Simulation summary

* low-density a-InGaZnO4 model with ρ = 4.75 g·cm⁻³, O atom (bonded to 1 In and 2 Ga; to 2 In and 1 Ga without the defect; 3.74 Å from the defect) at interstitial H (charge +1; as a hydroxyl; nearest metals Ga at 2.2 Å, Zn at 2.3 Å, Zn at 2.4 Å, In at 3.1 Å and Ga at 3.1 Å): LAK on r2SCAN geometries (remark: such values missed their lab check; a learned potential made the glass; includes a lasting rearrangement of the glass) ¹⁷O QCC (C_Q) 5.07 MHz